Band-to-band tunnelling model with HSE06 gap and PBE momentum matrix elements run on cubic (3C) C drift region of thickness 20 µm and dopant density 5 × 10^15 cm^-3 (remark: an upper limit) finished: decimal logarithm of the current density due to tunnelling at breakdown = -20 A/cm²
VASP (PBE) run on 20 µm film of 4H-polytype BP doped to 4 × 10¹⁵ per cm³ (remark: an upper limit) finished: decimal logarithm of the current density due to tunnelling at breakdown = -20 A/cm²